First-principles data

At the HSE06 level, ordered Cd0.2Hg0.8Se0.6Te0.4 (C2) shows a calculated gap between filled and empty levels of 0.036 eV. At the PBEsol level, N_C (next to 3 Mo and 1 Ta) in C3MoSiTa (P3m1) (substituted fraction x = 1/12) shows a substitution energy of -1.83 eV. At the PBEsol level, Ba2IP (11-20) (R-3m) (film thickness 11.7 Å) shows a calculated smallest direct gap of 0.950 eV. According to rev-vdW-DF2, Ba2BiCa2SSb (I4mm) has a mean electron mass of 0.15 electron masses. According to DD-r2SCANH, Ag_Cd in CdSe3Zn2 (I-4m2) (substituted fraction x = 1/5) (remark: doubtful) has a net spin moment of the cell of 1 μB and a largest spin moment on one atom of 0.127 μB. At the HSE06 level, the (010) surface of Mn2ZrWO8 (Cmmm) (3.5 Å film) (remark: not the ground state) shows an electron affinity of 5.36 eV. At the r2SCAN level, Ca_La in GaLaMgPd2 (I-4m2) (substituted fraction x = 1/5) shows a density of states within about 0.4 eV of the Fermi level of 0.520 states/eV per atom. At the v2-sregTM level, MnRhRuSi (F-43m) shows a net moment of 1.00 μB per atom. According to r2SCAN+rVV10, In substituting for Ge in Cu2Sb-type MnAlGe (P4/nmm) (1 in 8) has a density of states within about 0.4 eV of the Fermi level of 0.354 states/eV per atom, a spin polarisation near the Fermi level of 19.73 %, a net spin moment of the cell of 18.17 μB and a largest spin moment on one atom of 2.576 μB. According to PBEsol, Ba2Cu2S5U (C2/m) has a largest spin moment on one atom of 1.748 μB. According to HSE06, AsRhTe (001) (P2_13) (film thickness 15.4 Å) has a calculated smallest direct gap of 0.767 eV. According to mTASK, a sheet of Hf3ZrS2Se6 (Pm) (2 layers) (remark: doubtful) has a mean electron mass of 0.44 electron masses. At the optB88-vdW level, MoNb2Ti (Fm-3m) shows a density of states within about 0.2 eV of the Fermi level of 1.481 states/eV per atom and a mean Fermi velocity of 4.468 10⁵ m/s. According to vdW-DF2, As substituting for Si (site 3 of 5) in Si5C (P2/m) (1 in 20) has a density of states within about 0.4 eV of the Fermi level of 0.105 states/eV per atom. According to r2SCAN, NiPt2Y3 (001) (P2_1/m) (film thickness 10.5 Å) has a density of states within about 0.2 eV of the Fermi level of 0.680 states/eV per atom. At the rVV10 level, an atomically thin sheet of Te2W (P-6m2) (1L nanosheet) shows a cleavage energy of 0.41 J/m².